gaseous Ga(NH2)(NHtBu)2, name: amidobis(tert-butylamido)gallium
functional: binary-encounter-Bethe (BEB) theory on Hartree-Fock orbitals with an ωB97M-V threshold
remark: this method missed its lab check
maximum total electron ionization cross section σ_max: 30.5 Å²

Ge(111), with one H on each top Ge atom, band of the bend of GeH bonded to three Ge (8 modes per cell) at the reacting site after the step Ge-H* + SiMe3(NMe2) → Ge-SiMe3* + HNMe2, 1.2 nm² cell
functional: r²SCAN+rVV10
remark: the product may have lower forms
intensity-weighted average harmonic wavenumber: 596 cm^-1
harmonic wavenumber after deuteration (H → D): 425 cm^-1

TiN(111) surface with every next-layer N site occupied by NH, reaction N-H* + AlCl3 → N-AlCl2* + HCl (first ligand exchange), 0.93 nm² surface cell
functional: transition-state theory on RPBE//r²SCAN+rVV10
remark: r2SCAN+rVV10 missed its lab check on barriers
base-10 logarithm of the rate constant (s⁻¹) at 100 °C, with the adsorbed state as the initial state: 0.8
base-10 logarithm of the rate constant (s⁻¹) at 200 °C, with the adsorbed state as the initial state: 3.3
base-10 logarithm of the rate constant (s⁻¹) at 300 °C, with the adsorbed state as the initial state: 4.9
base-10 logarithm of the rate constant (s⁻¹) at 400 °C, with the adsorbed state as the initial state: 6.1

Co substituting for Ti at the (113) twin boundary in C54 TiSi₂, coverage of 1.4 solute atoms per nm², with c the longest axis and a the shortest
functional: DFT (PBEsol)
remark: not checked against measurements
most-stable-site segregation energy, bulk TiSi₂ same-site reference, negative when bound: -1.72 eV

single Ru adatom on Ru(0001) at an I coverage of 0.25 ML
functional: r²SCAN+rVV10
remark: functionals disagree on its spin; the slab's magnetism may be an artefact; the added element's arrangement is assumed
closest Ru separation at the energetically most favourable adsorption site: 2.38 Å
height above the topmost atom of the clean surface at the most stable adsorption site: -0.45 Å
QTAIM (Bader) charge at the minimum-energy site: 0.03 e
unsigned Hirshfeld spin moment of the adatom in its ground-state adsorption site: 1.62 μB

h-BN-like GaN with 33.3% Gd substitution on the cation sublattice, layers constrained to be planar, in-plane lattice fixed to that of wurtzite (0001) at +2% biaxial strain, one Ga₃₂Gd₁₆N₄₈ special quasirandom structure
functional: r²SCAN+rVV10
volume per cation: 26.58 Å3
c/a: 1.466
σin-plane, mean (+ tensile, − compressive): -5.7 GPa

NiSi [Pnma], free-standing 1.28 nm thick (100) film, 20 atomic layers, both faces Si-terminated and cut 0.87 Å above the next Ni layer, with 5.4 N atoms/nm² adsorbed in an ordered layer on the top face
functional: DFT (r2SCAN)
remark: partly reconstructed from the ideal cut; magnetic here, unlike the bulk, perhaps spuriously; functionals differ widely on its moments
maximum atomic magnetic moment: 0.11 μB
minimum local magnetic moment (negative if antiparallel to the largest): -0.01 μB
sum of local magnetic moments per 21-atom cell: 0.21 μB

amorphous In-Ga-Zn-O (In:Ga:Zn = 1:3:6), Zn atom (bonded to 4 O; 3.82 Å from the defect) at interstitial H (charge -1; as a hydroxyl; nearest metals Ga at 2.3 Å, Zn at 2.3 Å, Zn at 2.6 Å, Zn at 2.7 Å and Zn at 2.8 Å)
functional: DFT (r2SCAN)
remark: such values missed their lab check; a learned potential made the glass; metals trap two of the electrons, and in HSE06 such forms are almost never as stable as charge +1
⁶⁷Zn quadrupolar coupling constant C_Q: -18.9 MHz
asymmetry parameter of the nuclear quadrupole interaction: 0.68

zircon-type hafnium silicate, B replacing Si paired with P replacing Si (B_Si–P_Si), charge -1, spin 1/2, about C1 symmetry, nucleus: B with 4 O at 1.50 to 1.51 Å, part of the defect, 3.79 Å from the atom with the most spin
functional: hybrid DFT (HSE06)
remark: this charge is never the stable one; in a test radical the isotropic part was over 25% off the all-electron value
isotropic ¹¹B hyperfine coupling constant: -0.06 MHz
¹¹B anisotropic hyperfine constant b (A∥ = a + 2b): 0.30 MHz

amorphous gallium zinc oxide with an atomic Ga:Zn ratio of 5:1, O atom (neighbours Ga at 1.85 Å (which has 4 O), Ga at 1.88 Å (3 O), Zn at 2.18 Å (5 O); 2.71 Å from the defect) at an O vacancy (charge 0; the missing O was bonded to 3 Ga; nearest metals Ga at 1.5 Å, Ga at 1.9 Å, Ga at 2.5 Å, Ga at 3.1 Å and Ga at 3.5 Å), broadening width 1 eV, energies corrected to reproduce the experimental peak in ZnO
functional: r²SCAN with half a core hole
remark: such values missed their lab check; a learned potential made the glass
X-ray absorption onset E_onset at the O K edge (0.25 Mb criterion): 532.26 eV
centroid energy of the O K-edge absorption spectrum between 528 and 548 eV: 538.64 eV
energy position of peak 1 of 2 in the O K-edge X-ray absorption near-edge structure: 535.4 eV
energy of the 2nd of 2 maxima in the oxygen K-edge X-ray absorption spectrum: 537.4 eV

normal Si-O bond near the interface of HfO₂/SiO₂ on Si₀.₇₅Ge₀.₂₅(001) strained to the lattice constant of Si, 1.7 Å into the amorphous SiO2 from interface 1, the upper (001) face of Si0.75Ge0.25 against SiO2, total charge 0, reaction: among the atoms of Si-O + H2O, a step that breaks Hf-O and O-H and forms O-H and Si-O
functional: DFT (r2SCAN)
remark: one path at one site in one model; a more direct path may be much lower; an end point may not be fully relaxed; only H's modes are counted, with one too many at the saddle; not checked against measurements
ZPE(TS) − ZPE(initial state), H isotope: -0.074 eV
zero-point energy correction to the forward activation energy, with deuterium: -0.052 eV
ZPE(transition state) − ZPE(final state) for hydrogen: -0.051 eV
zero-point energy correction to the reverse barrier for deuterium: -0.036 eV
zero-point vibrational energy (ZPVE) correction to the energy of reaction, with H: -0.022 eV
ZPE correction to ΔE_rxn with D in place of H: -0.016 eV

cadmium-doped wurtzite ZnO (8.33% of cation sites), (0001) film, -3% epitaxial strain, one Zn₄₄Cd₄O₄₈ SQS supercell
functional: r²SCAN+rVV10
remark: not checked against measurements
unit-cell edge length a: 3.159 Å
lattice parameter c: 5.400 Å

bare rutile TiO2(110), Cl atom (in Cl3Si; bonded to Si; Cl-Si 2.01 Å; one of 2 alike) of the adsorbed product of the step Si2Cl6 → SiCl3* + SiCl3* (SiCl3 = trichlorosilyl), coverage 0.87 per nm²
functional: PBEsol ΔSCF on r²SCAN+rVV10 geometries
remark: its lab check passed, but had no case like this; the product may have lower forms
binding energy Eb of the chlorine 2p3/2 level with respect to the vacuum level of the surface without adsorbates (calibrated to one measured line): 205.36 eV

the reaction CH2C(C)CH* → CH2CC* + CH* on Al/Cu-terminated η2-CuAl(001) (axes b < c < a)
functional: rev-vdW-DF2
remark: this method missed its lab check
activation energy from the adsorbed reactant: 1.43 eV

wurtzite indium nitride, Li replacing In (Li_In), for atomic reservoirs at Δμ(Li) = -0.84 eV and Δμ(In) = 0 eV, zero being the pure element
functional: r²SCAN with HSE06 band edges
remark: an unsure finite-size correction; not checked against measurements
formation energy in the +2 charge state with the Fermi level at the valence band maximum: 2.06 eV
formation energy in the -2 charge state with the Fermi level at the valence band maximum: 5.43 eV
defect formation energy at mid-gap: 2.74 eV

substitutional C on the Si site with added H near the Si₄O₅N₂/Si(001) interface, depth in Si = 3.5 Å, relative to interface 1
functional: HISS
remark: one site in one model; the same calculation in HSE06 missed its lab check
(+1/0) charge transition level above the Si VBM: 0.34 eV
(0/-1) charge transition level above the Si VBM: 1.40 eV

dissociation of adsorbed CCCH(O)O into adsorbed CCCHO and O on Ir(100)
functional: rev-vdW-DF2
C–O distance in the transition state, breaking bond: 1.96 Å
TS imaginary mode frequency with a frozen slab (absolute value): 267 cm^-1
net Bader charge of the adsorbate at the transition state: -1.30 e
zero-point vibrational energy correction to the forward reaction barrier: -0.06 eV

SiBr₃* dissociation to SiBr₂* + Br* over Si-terminated HfSi(210) (lattice constants b < c < a)
functional: rev-vdW-DF2
Si–Br distance in the transition state, breaking bond: 2.98 Å
TS imaginary mode frequency with a frozen slab (absolute value): 71 cm^-1
net Bader charge of the adsorbate at the transition state: -0.90 e
zero-point vibrational energy correction to the forward reaction barrier: -0.01 eV

Al2O3 on Al0.25Ga0.75N(0001), Ga atom (bonded to 1 O at 1.84 Å and 3 N at 1.94 Å; bonded to the added O; 1.1 Å into the Al0.25Ga0.75N from the interface at the Ga face (0001) of Al0.25Ga0.75N) at a Ga dangling bond (backed by three N) with added OH (charge 0; 0.3 Å into the amorphous Al2O3 from the interface at the Ga face (0001) of Al0.25Ga0.75N) in a stack
functional: PBEsol ΔSCF on HSE06 geometries
remark: atoms' shifts narrowly missed their lab check; one small model of the interface; the glass has partly ordered
Ga 2p binding energy shift with respect to the same atom without the defect: 0.39 eV
initial-state Ga 2p binding energy shift relative to the same atom in the defect-free structure: 0.15 eV
final-state term of ΔEB(Ga 2p) relative to the same atom in the defect-free model: 0.24 eV

amorphous In-Ga-Zn oxide (In:Ga:Zn = 2:1:3), Zn atom (bonded to 4 O; 3.69 Å from the defect) at an O vacancy holding two H (charge +2; as one H on metal and a hydroxyl; the missing O was bonded to 4 In; nearest metals In at 2.2 Å, In at 2.2 Å, In at 2.5 Å, Zn at 3.0 Å and In at 3.1 Å)
functional: DFT (r2SCAN)
remark: not checked against measurements; a learned potential made the glass; includes a lasting rearrangement of the glass; without the cell's charged background, about 0.2 eV higher per unit of positive charge; with the core hole its sign may differ
initial-state zinc 1s core-electron binding energy minus its mean value in the film without defects: 0.05 eV
initial-state Zn 1s core-level binding energy shift relative to the same atom in the defect-free structure: 0.09 eV

clean (111) surface of rhodium, N atom (in C2H6N; bonded to 2 C, and to 2 Rh of the surface) of the adsorbed product of the step SiMe3* → SiMe2* + Me* (earlier: SiMe3(NMe2) dissociates at its bond to NMe2), θ = 1.01 nm⁻²
functional: PBEsol ΔSCF on r²SCAN+rVV10 geometries
remark: its lab check passed, but had no case like this; the product may have lower forms
N 1s binding energy (referenced to the Fermi level, calibrated to one measured line): 398.64 eV

NH₂ adsorbed on a bare TaC(100) slab, molecular adsorbate, areal density 0.78 nm⁻²
functional: rev-vdW-DF2
shortest N(adsorbate)-Ta(surface) bond length: 2.01 Å

hexagonal gallium nitride, Li replacing Ga paired with F in an interstitial position (Li_Ga–Fᵢ), overall spin moment 0 μB when the defect charge is -1, 1 μB when it is -2
functional: HISS
remark: a lower electronic state was found; one vibration describes it poorly; from an extrapolated curve; such barriers missed their lab check, and real ones can be far lower
Marcus barrier for electron capture in charge state -1: 0.31 eV
Eb (Marcus), hole capture, q = -2: 0.11 eV

ScAl [Pm-3m], Ga migration by the vacancy mechanism, starting from Ga on Sc's site and a vacancy of Sc, whose lowest pair has Ga moved to Al's site
functional: RPBE on r²SCAN geometries
remark: the same calculation in r2SCAN missed its lab check; the whole cell distorts, so it may depend on the cell's size; an upper bound
activation energy of diffusion at a fixed vacancy concentration: 0.84 eV

aluminum (111) surface with a quarter of its top-layer atoms replaced by gold
functional: DFT (PBEsol)
remark: the added element's arrangement is assumed
work function: 4.13 eV

rearranged form of amorphous HfO2 with F, then modified (added HF: 3.3 per nm²), recoil ejection of OH from the surface, kick along the outward normal to the group OH as a whole, which has 3 O-Hf bonds to the surface and whose O lies 3.07 Å below the highest atom, 1.19 nm² cell at 0 K, one trajectory after a recoil of 8.114 eV
functional: r²SCAN molecular dynamics
remark: a learned potential made the glass
magnetization integrated over the atomic spheres of the OH at 5.74 fs: 0.00 μB
magnetization integrated over the atomic spheres of the OH at 12.19 fs: 0.00 μB
magnetization integrated over the atomic spheres of the OH at 18.68 fs: 0.00 μB
magnetization integrated over the atomic spheres of the OH at 29.12 fs: 0.00 μB
magnetization integrated over the atomic spheres of the OH at 42.58 fs: 0.51 μB
magnetization integrated over the atomic spheres of the OH at 58.92 fs: 0.60 μB

ScAl7N8 [Cm], interstitial Au, an ordered alloy
functional: G0W0 from r²SCAN + r²SCAN relaxation energies
remark: a lower state may be missing; spin-orbit coupling matters here, and is left out; less sure for a partly filled d or f shell; a charge may not be stable; the host's gap may be too narrow; not converged with the cell's size; not checked against measurements
(1−/2−) defect level above the top of the valence band: 5.53 eV

α-cristobalite SiO₂ (101) slab, NH₂ coverage 4.9 nm⁻², etch step (*O)Si(OH)3 + H2O(g) → *OH + Si(OH)4(g) (H2O breaking the last Si-O back bond; once the site has reacted with 2 H2O), 1.63 nm² surface cell
functional: transition-state theory on RPBE//r²SCAN+rVV10
remark: r2SCAN+rVV10 missed its lab check on barriers; a lower path may exist; the surface is metastable, as it has a lower form
log10(r/s⁻¹) for barrier crossing per vacant site from the gas at 1 Torr and 25 °C: -24.9
log10(r/s⁻¹) for barrier crossing per vacant site from the gas at 1 Torr and 250 °C: -13.9
log10(r/s⁻¹) for barrier crossing per vacant site from the gas at 1 Torr and 600 °C: -7.9

interstitial H in amorphous In2O3 (in cells of 150 atoms)
functional: HSE06 (relaxed in HSE06)
remark: a learned potential made the glass; not checked against measurements; the RPA puts such levels lower in energy
RMS deviation of the transition level E(+1/-1) from its site average (only the hydride considered at q = -1): 0.19 eV

4H-SiC [P63mc], interstitial Mo, 4H polytype, charge +3, spin 3/2, about C3v symmetry, nucleus: Si with 4 C at 1.84 to 1.99 Å and 1 Mo at 2.55 Å, 2.55 Å from the atom with the most spin, mean of 3 alike
functional: r²SCAN on HSE06 geometries
remark: the ground state is unsure; the isotropic part lacks core polarization
Si-29 contact hyperfine constant: 5.03 MHz
anisotropic HF interaction constant b for ²⁹Si (defined by A∥ = a + 2b): 0.09 MHz

Si(100)(2×1) with two Br atoms per dimer (one on each Si), etch step (*Si)2(*SiBr)SiBr + NH3(g) → (*Si)2(*SiBr)Si(NH2) + HBr(g) (NH3 replacing Br), 1.18 nm² surface cell
functional: HSE06-D3(BJ)//r²SCAN+rVV10
remark: r2SCAN+rVV10 missed its lab check on barriers
E(TS) − E(adsorbed reactants): 0.53 eV
ETS (relative to separated reactants): 0.36 eV
reverse barrier from an intermediate: 0.30 eV
max(E_later − E_earlier) over all pairs of states on the reaction pathway, desorption included: 0.68 eV

amorphous In-Ga-Zn-O (In:Ga:Zn = 2:3:1), O atom (bonded to 1 In and 2 Ga; 3.61 Å from the defect) at interstitial H (charge -1; as a hydroxyl; nearest metals Ga at 2.4 Å, Zn at 2.6 Å, In at 2.8 Å, Ga at 3.0 Å and Ga at 3.1 Å)
functional: DFT (r2SCAN)
remark: not checked against measurements; a learned potential made the glass; metals trap two of the electrons, and in HSE06 such forms are almost never as stable as charge +1; includes a lasting rearrangement of the glass; without the cell's charged background, about 0.2 eV higher per unit of positive charge; with the core hole its sign may differ
initial-state oxygen 1s core-electron binding energy minus its mean value in the film without defects: 0.18 eV
initial-state O 1s core-level binding energy shift relative to the same atom in the defect-free structure: 0.04 eV